First-principles data

According to r2SCAN, In_Ga in GaSb (electrically neutral) has a distance from In to Sb (the 4 nearest Sb) of 2.79 Å and a stretching force constant between In and Sb (the 4 nearest Sb) of 5.5 eV/Å².